## hydroxylated m-ZrO2(-111) at a bridging OH coverage of 4.5 nm⁻², surface Zr atom (bonded to 6 O, and to N of the adsorbate; 1.6 Å below the adsorbate-free surface's top heavy atom) beside intact adsorbed 1,2,4-triazole, coverage = 0.75/nm2
HSE06 ΔSCF on r2SCAN+rVV10 geometries results
remark: its lab check passed, but had no case like this; less sure for a transition metal in a compound
Zr 3d5/2 binding energy shift relative to the substrate peak: -0.23 eV